First-principles data

Within HSE06 on r2SCAN geometries, a single Sr impurity atom in fluorosilicate glass (FSG) (SiOF) with 7% F (q = +1, midgap Fermi level, mean over the most stable site in each supercell) (remark: not checked against measurements; the glass is a bond-switching model) is found to have a solution energy (against a free Sr atom) of -2.55 eV.
a single tantalum atom adsorbed on the Si/Ta-terminated (110) face of Ta2Si in the CuAl2 structure (ideal bulk truncation, energetically most favorable termination) was studied in DFT (PBEsol) (remark: the same calculation in r2SCAN missed its lab check on pure metals' adatoms; its lowest form is Ta on Si's site plus Si adatom; this ideal face wouldn't be stable in equilibrium), where its migration barrier (along [001]) equals 2.17 eV, its activation energy of diffusion, formation plus migration (along [001], stoichiometric crystal at 300 °C) equals 3.54 eV, its saddle-point energy relative to the unreconstructed defect (along [001]) equals 1.96 eV, its migration barrier (across [001]) equals 2.17 eV, its activation energy of diffusion, formation plus migration (across [001], stoichiometric crystal at 300 °C) equals 3.54 eV and its saddle-point energy relative to the unreconstructed defect (across [001]) equals 1.96 eV.
Si on the W site in tetragonal pentatungsten trisilicide (W5Si3) (I4/mcm) (Wyckoff site with multiplicity 16 and point symmetry m..) was studied in PBEsol + dilute-defect thermodynamics (remark: not checked against measurements), where its effective (Arrhenius) formation energy at 300 °C (stoichiometric crystal) equals 2.11 eV, its effective (Arrhenius) formation energy at 300 °C (0.2 at.% excess Si) equals 0.60 eV and its effective (Arrhenius) formation energy at 300 °C (0.2 at.% excess W) equals 2.69 eV.
Within r2SCAN + transition-state theory with a kT/h prefactor, O vacancy near the amorphous HfO2/amorphous In3GaZn2O8 interface (5.1 Å into the amorphous HfO2 from interface 1, total charge +1, reaction: H in the O vacancy → the vacancy + H on a nearby anion) (remark: one path at one site in one model; may include a change elsewhere in the stack; a lower spin state wasn't relaxed; not checked against measurements) is found to have a log10 of the zero-point-corrected forward rate per second (at 125 °C) of -19.7 and a log10 of the zero-point-corrected forward rate per second (at 400 °C) of -6.2.
pseudomorphic Ti on clean TiC(100) (2-layer film) was studied in r2SCAN+rVV10, where its work function equals 4.03 eV, its shortest distance from the first layer to substrate C equals 2.10 Å, its magnitude of the top layer's Hirshfeld spin moment per atom equals 0.67 μB and its top layer's d-band centre relative to the Fermi level equals 1.10 eV.
Within r2SCAN+rVV10, N2O/wz-ZnO(10-10) (clean) (not dissociated, surface concentration 0.75E14 cm-2) is found to have an adsorption energy (negative if bound) of -0.54 eV.
atomic F adsorbed on Ge(110), with one H on each top Ge atom (coverage 0.74 per nm², reacted: HF (with H from the surface, unbound)) was studied in rev-vdW-DF2//r2SCAN+rVV10 (remark: not checked against measurements; other products may be lower), where its reactive adsorption energy from the gas (negative if exothermic) equals -3.36 eV.
Within HSE06 hybrid DFT, substitutional N in cubic carbon (C) (Fd-3m) (most favourable atomic arrangement for each defect charge) is found to have a lowest principal value of the elastic dipole (positive if it expands the crystal) (charge 0) of -3.5 eV, a middle principal value of the elastic dipole (positive if it expands the crystal) (charge 0) of -3.5 eV and a highest principal value of the elastic dipole (positive if it expands the crystal) (charge 0) of 20.2 eV.
Within HSE06 hybrid DFT, interstitial H next to interstitial O in monoclinic HfO2 (P21/c) (in its lowest form at each charge) (remark: not checked against measurements) is found to have a relaxation volume (charge +1, Fermi level at the valence band top) of 3.5 Å³, a relaxation volume (charge +1, Fermi level at the conduction band bottom) of 3.6 Å³, a slope of the formation energy with tensile biaxial strain in the (001) plane (charge +1, Fermi level at the valence band top) of -50 meV/% and a slope of the formation energy with tensile strain under uniaxial stress along [100] (charge +1, Fermi level at the valence band top) of 25 meV/%.
a single H atom bound to the Co/Si-terminated CoSi(100) slab already carrying 14.1 extra Si adatoms per nm² (A = 1.56 nm²) was studied in rev-vdW-DF2, where its shortest bond from adsorbate H to surface Si equals 1.51 Å.
Within LAK + Boltzmann transport, Al-terminated CsCl-type RuAl(100) under a thin melt-quenched TiN layer (layer of 44 atoms per nm², mean of 2 samples, 142 Å² surface cell) (remark: the same calculation in r2SCAN missed its lab check on pure metals; a learned potential made the layer; so thin a layer can crystallize, which makes the result depend on the cell; a wider cell would probably scatter more) is found to have a diffuseness 1 - p of electron scattering (share of drift momentum lost, 0 if specular) of 0.318 and an added resistivity times thickness per surface of a thick film of 2.61 μΩ cm nm.
A Ga atom (neighbours O at 1.80, 1.85 and 1.87 Å; nearest metal Ga at 2.90 Å; 1.66 Å from the defect) at an O vacancy (charge +1; the missing O was bonded to 3 Ga; nearest metals Ga at 1.7 Å, Ga at 1.9 Å, Ga at 2.2 Å, Ga at 3.4 Å and Ga at 3.5 Å) in amorphous In-Ga oxide (In:Ga = 1:5) was studied in HSE06 on r2SCAN geometries (remark: not checked against measurements; a learned potential made the glass; this method's Ga and In couplings were 30 to 70% too small in two measured radicals; the isotropic part lacks core polarization; this form is never the stable one in HSE06), where its isotropic ⁶⁹Ga hyperfine coupling equals 944 MHz, its principal ⁶⁹Ga hyperfine value (smallest in size) equals 891 MHz, its principal ⁶⁹Ga hyperfine value (middle in size) equals 896 MHz and its principal ⁶⁹Ga hyperfine value (largest in size) equals 1044 MHz.